| compound | symmetry | system | method | surface energy [J/m^2] |
|---|---|---|---|---|
| safflorite (CoAs2) | Pnnm, no. 58 | (001) facet, CoAs2 termination above CoAs2 | r2SCAN meta-GGA | 1.48 |
| LiYbCu2P2 | P-3m1 | (0001) surface, ending in half a plane of Li over Cu | r2SCAN meta-GGA | 0.61 |